First-principles data

PBEsol at r²SCAN's lattice run on diamond cubic Si (Fd-3m), Sn on Si's site next to interstitial N, charge 0, Cs symmetry, local vibrational mode: the 2nd highest of 3 finished: harmonic wavenumber (64-site cell, one k-point) = 761 cm-1
HSE06 at r²SCAN's lattice run on quartz (silicon(IV) oxide) (P3221), complex formed by N substituting for O and P substituting for Si, charge 0, C1 symmetry, local vibrational mode: the 2nd highest of 3, mostly of atoms other than the defect's N and P, in a phonon gap (remark: its lab check passed, but had no case like this) finished: harmonic wavenumber = 1038 cm-1